1. yttrium magnesium aluminum sulfide (Y3MgAlS7) (No. 173): r²SCAN (remark: signs depend on the cell's orientation) electronic part of the linear electro-optic coefficient r33 1.12 pm/V, electronic part of the linear electro-optic coefficient r13 -0.05 pm/V, electronic part of the linear electro-optic coefficient r51 -0.05 pm/V, electronic part of the linear electro-optic coefficient r41 0.00 pm/V
2. Li15Ge4 (I-43d): r²SCAN temperature coefficient of resistance (TCR) at 300 K 0.41 % per K, resistivity ρ at T = 77 K 15 uOhm cm, resistivity of a 8 nm nanowire along the most favorable of the three axes at 300 K 200 uOhm cm, current-weighted electron mean free path at 300 K 3.7 nm, Drude relaxation time at 300 K 11 fs, electronic heat conductivity λ_e at 300 K by the Wiedemann–Franz–Lorenz law 4.9 W/m·K